Computed values

crystal  symmetry  system  functional  remark  result
WPt3  Pmmn  (100) surface, 4.5 Å film  hybrid DFT (HSE06)  -  DOS near E_F (about ±0.2 eV) 0.505 states/eV per atom
niobium carbide (Nb3C2)  R-3c, rhombohedral  (0001)-oriented surface, 15.0 Å thin film  DFT-LDA  -  DOS near E_F (about ±0.2 eV) 0.502 states/eV per atom
LaNiBN  P4/nmm, tetragonal  (100)-oriented surface, 3.7 Å thin film  DFT (PBEsol)  doubtful  DOS near E_F (about ±0.2 eV) 0.563 states/eV per atom
Ta6CrRu intermetallic  I4/mmm, tetragonal  (100)-oriented surface, 6.7 Å thin film  r²SCAN+rVV10  -  DOS near E_F (about ±0.2 eV) 1.173 states/eV per atom
LaAuZn2In intermetallic  I-4m2, tetragonal  -  DFT (r2SCAN)  -  DOS near E_F (about ±0.2 eV) 0.640 states/eV per atom
TaNb2C3  P4/nmm  (100) surface, 4.7 Å film  HISS+SOC  -  DOS near E_F (about ±0.2 eV) 0.368 states/eV per atom
USbS  P4/nmm, tetragonal  (100)-oriented surface, 4.0 Å thin film  DFT-LDA  -  DOS near E_F (about ±0.2 eV) 2.666 states/eV per atom; DOS spin polarization near E_F 83.34 %; largest on-site spin moment 2.149 μ_B
tin platinum germanide (SnPtGe)  F-43m, cubic  (110)-oriented surface, 8.8 Å thin film  HISS  -  DOS near E_F (about ±0.2 eV) 0.254 states/eV per atom